First-principles data

Formula; Case; Theory; Remark; ΔEsw (switching barrier) [meV per formula unit]; end-point energy difference of the switching path (final minus initial) at fixed dopant arrangement [meV per formula unit]; Psp (half the switching charge along c) [μC/cm2]
ZrO2:(Y,F) in the polar Pca2₁ phase, 12.5% cation-site Y and 6.25% anion-site F; no applied stress, one quasirandom Zr28Y4O60F4 supercell, single-domain homogeneous reversal, Pbcm-mediated, O crossing from one side of the cation planes to the other; DFT (LDA); not checked against measurements; 130.3; 1.8; 63.4
Ti-alloyed polar Pca2₁ HfO2 with Ti on 6.25% of cation sites; (111) film with εxx = εyy = -1% in the film plane, one Hf30Ti2O64 SQS supercell, all polar units switched together via the tetragonal phase; DFT (LDA); "not checked against measurements; the tetragonal structure is distorted"; 80.2; 0.3; 59.7